Relaxed structures from a DFT study of the gas-phase ligand exchange MoHF5 + BH3 → MoH2F4 + BH2F

They can include metastable forms and fragments. Learned potentials proposed many of the starting structures.

An intermediate (1 B, 5 F, 4 H and 1 Mo atoms, singlet), relaxed in ωB97X-D3(BJ):
11
pbc="F F F"
Mo -0.736 0.298 -0.45
F -0.393 1.907 0.33
F -2.078 0.159 0.8
F 1.399 0.159 -0.532
F -0.529 -1.423 -1.036
F -0.412 1.102 -2.066
H -2.132 0.064 -1.285
B 1.396 -0.45 0.805
H 0.044 -0.507 1.009
H 1.781 0.307 1.647
H 1.661 -1.616 0.777
